Simulation summary

PBEsol ΔSCF on r2SCAN geometries run on antiferrodistortive SrTiO3, Mo replacing Ti, charge +2, atom: Ti with 6 O at 1.93 to 1.98 Å, 5.5 Å from the defect (remark: such values missed their lab check, which had only other elements) finished: Ti 2p XPS chemical shift relative to the defect-free host = 0.06 eV